DFT results

tetragonal Cr2Rh3 (I4/mmm, no. 139), (001)-oriented surface, 9.1 Å thick layer by HSE06 => WF 4.36 eV
TiRuIrAl, (110) film, about 11 Å thick, with In for the outermost Al by PBEsol => WF 4.46 eV
tetragonal Mg2Ir2Si (P4/mbm, no. 127), (100)-oriented surface, 9.1 Å thick layer by PBEsol => WF 4.06 eV
tetragonal Ta2VW3 (P4/mmm, no. 123), (110)-oriented surface, 8.9 Å thick layer by HSE06 => WF 4.94 eV